Computed values

According to r2SCAN+rVV10, trigonal RbCu₂RhCl₈ (P3̄) has an average volume per atom of 23 Å³ per atom.

According to r2SCAN meta-GGA, tetragonal MgHf₂Mo (P4/mmm) has a D(EF) with spin-orbit interaction of 0.71 per eV per atom.

At the r2SCAN meta-GGA level, tetragonal SrIr₄In₂Ge₄ (I4̄2m) shows an avg. Bader vol. (Sr) of 18.1 Å^3, an avg. Bader vol. (Ir) of 21.9 Å^3, an avg. Bader vol. (In) of 19.3 Å^3 and an avg. Bader vol. (Ge) of 16.8 Å^3.

At the r2SCAN+rVV10 level, orthorhombic BaNp₂S₄ (Cmcm) shows a charge-current spin polarization Pj of 100 %.

According to r2SCAN meta-GGA, monoclinic Sr₄Nb₅O₁₅ (C2/m) has a ρλ along the worst axis of 22.7 ×10⁻¹⁶ Ω m².

At the r2SCAN meta-GGA level, monoclinic Ba₂InSn₃ (Cm) shows an elastic stiffness constant C44 of 15.7 GPa, an elastic stiffness constant C55 of 17.5 GPa, an elastic stiffness constant C66 of 39.7 GPa, an elastic stiffness constant C15 of -2.2 GPa, an elastic stiffness constant C25 of -2.8 GPa and an elastic stiffness constant C35 of -10.1 GPa.

According to r2SCAN meta-GGA, trigonal SrPtPuO₆ (P3̄1c) has an O 2p PDOS per atom integrated over occupied states of 4.7 and a normalized first moment of the occupied O 2p projected density of states about the VBM of -3.30 eV.

According to r2SCAN meta-GGA, Sc4Ga3Sn (Imm2) has a computed E_gap with SO coupling of 0.00 eV.

At the r2SCAN meta-GGA level, hexagonal ZrZnIn (P6₃/mmc) shows a real part of the dielectric function at 633 nm of 4.6 and an ε2 at 633 nm of 18.

At the r2SCAN meta-GGA level, orthorhombic Y₃RhPt₂GaSn₂ (Amm2) shows an electric field gradient (EFG) Vzz at rhodium nuclei of 8.57 ×10²¹ V/m², a quadrupole asymmetry parameter for rhodium of 0.44, an electric field gradient (EFG) Vzz at gallium nuclei of 1.02 ×10²¹ V/m², a quadrupole asymmetry parameter for gallium of 0.15, a Ga quadrupolar coupling constant CQ (absolute value) of 4.20 MHz and a highest nuclear quadrupole resonance frequency of gallium of 2.11 MHz.

At the r2SCAN+rVV10 level, trigonal CsBaTmCl₆ (P3̄1c) (remark: 4f levels left out) shows an energy above the convex hull of 89 meV atom⁻¹ and a density ρ of 3.26 g/cm3.

At the r2SCAN meta-GGA level, Mg3Ir4Si (I4/mmm) shows a ρλ along the worst axis of 12.7 ×10⁻¹⁶ Ω m².

At the r2SCAN meta-GGA level, rhombohedral La₄AlSi (R3m) shows a logarithmic volume derivative of the magnetic moment of 16.5 and a B of 40.6 GPa.

At the r2SCAN+rVV10 level, Cs2Pb2Cl5F (Amm2) shows an electron effective mass along the c axis of 0.19 m_e, an electron effective mass along a of 1.2 m_e and a me* along b of 1.6 m_e.

At the r2SCAN+U level, Mg6CoMnO8 (P4/mmm) shows an elastic stiffness constant C11 of 294 GPa, an elastic stiffness constant C12 of 107 GPa, an elastic stiffness constant C13 of 105 GPa, an elastic stiffness constant C33 of 296 GPa, an elastic stiffness constant C44 of 132 GPa and an elastic stiffness constant C66 of 131 GPa.

At the r2SCAN+U level, LiNbO3-type FeScO₃ shows a B0 of 195 GPa.

At the r2SCAN meta-GGA level, hexagonal Hf₆NiAl₂ (P6̄2m) shows a ρλ along the worst axis of 42.1 ×10⁻¹⁶ Ω m².

According to r2SCAN meta-GGA, orthorhombic Zr₆In₅Ga (Immm) has an average interband dielectric loss factor ε″ over the 800–2500 nm band of 23.

According to r2SCAN+rVV10 shifted to the HSE06 gap, monoclinic KNaZnS₂ (C2/c) has a refractive index in the long-wavelength limit of 1.96, a high-frequency relative permittivity of 3.85, a n at 589 nm of 2.03, a birefringence in the long-wavelength limit of 0.086, a birefringence at 589 nm of 0.091 and a Vd of 19.

According to r2SCAN shifted to the HSE06 gap, rhombohedral Sc₇Cl₁₂ (R3) has a refractive index in the long-wavelength limit of 2.50, a high-frequency relative permittivity of 6.25, a n at 589 nm of 2.66, a birefringence in the long-wavelength limit of 0.243, a birefringence at 589 nm of 0.483 and a direct absorption onset at α = 1 μm⁻¹ of 1.39 eV.

According to r2SCAN+U+rVV10, monoclinic TlMnICl₂ (P2₁/m) has a maximum local spin magnetic moment μ_spin within a sphere of 4.33 Bohr magnetons.

At the r2SCAN shifted to the HSE06 gap level, tetragonal AgFeOSe (P4/nmm) shows a refractive index for 589 nm light polarised normal to the c axis of 2.55 and a refractive index for 589 nm light polarised parallel to the c-axis of 3.53.

According to r2SCAN meta-GGA, CuGe3P4 (Pmn21) has a shear modulus of elasticity of 48.0 GPa, a modulus of elasticity of 121 GPa, a Poisson coefficient of 0.26, a density ρ of 4.32 g/cm3, a B of 82.2 GPa and an elastic anisotropy index Aᵁ of 0.19.

According to r2SCAN + spin-orbit coupling, Cd6NiO8 (Fm-3m) has a valence-band spin-splitting energy of 0.00 meV, a VB spin-splitting coefficient α of 0.00 eV Å, an energy separation of the spin-split conduction bands of 0.00 meV and a coefficient α of the linear-in-k spin splitting in the conduction band of 0.00 eV Å.

At the r2SCAN meta-GGA level, tetragonal VRuAu (P4/nmm) shows a reflectivity (450 nm) of 63 %, a reflectivity (550 nm) of 64 %, a reflectivity (633 nm) of 62 % and a reflectivity (650 nm) of 62 %.

According to r2SCAN meta-GGA, orthorhombic V₂WCr₃ (Cmmm) has a plasma energy ħω_p of 5.87 eV, an RMS Fermi velocity of 4.87 ×10⁵ m/s, a figure of merit ρ0λ of 7.80 ×10⁻¹⁶ Ω m², a minimum plasma energy ħω_p of 5.51 eV, a largest principal plasma frequency of 6.25 eV and a ρλ along the most favorable axis of 6.89 ×10⁻¹⁶ Ω m².

According to r2SCAN+U, triclinic CoCrV₄O₁₂ (P1) has an elastic stiffness constant C11 of 114 GPa, an elastic stiffness constant C12 of 52.4 GPa, an elastic stiffness constant C13 of 54.3 GPa, an elastic stiffness constant C22 of 137 GPa, an elastic stiffness constant C23 of 37.1 GPa and an elastic stiffness constant C33 of 119 GPa.

According to r2SCAN meta-GGA, orthorhombic TbFe₆Ga₆ (Immm) has an elastic stiffness constant C11 of 242 GPa, an elastic stiffness constant C12 of 59.5 GPa, an elastic stiffness constant C13 of 84.1 GPa, an elastic stiffness constant C22 of 259 GPa, an elastic stiffness constant C23 of 45.7 GPa and an elastic stiffness constant C33 of 248 GPa.

According to r2SCAN meta-GGA, Mg2HfRh3 (P-3m1) (remark: metallic, and in good metals electrons carry most of the heat) has a Pugh's ductility index (B/G) of 2.06, a longitudinal wave velocity of 5.13 km s⁻¹, a transverse sound velocity of 2.79 km s⁻¹, an average acoustic velocity of 3.11 km s⁻¹, a Debye temperature (ΘD) of 371 K and an amorphous limit of the lattice thermal conductivity of 0.96 W/mK.

According to r2SCAN+rVV10, monoclinic C₉H₁₆BNS (Cc) has an effective mass of holes at 7° to the c-axis of 8.4 m_e.

According to r2SCAN meta-GGA, rhombohedral Hf₂NbMo₃ (R3̄m) (remark: metallic, and in good metals electrons carry most of the heat) has an electron thermal conductivity ke at 300 K (WF law) of 49 W/mK, a Pugh's ductility index (B/G) of 2.78, a longitudinal wave velocity of 5.05 km s⁻¹, a transverse sound velocity of 2.49 km s⁻¹, an average acoustic velocity of 2.79 km s⁻¹, a Debye temperature (ΘD) of 315 K and an amorphous limit of the lattice thermal conductivity of 0.80 W/mK.

According to r2SCAN + spin-orbit coupling, triclinic KGaAs₂O₇ (P1̄) has a r2SCAN gap with SOC of 3.83 eV.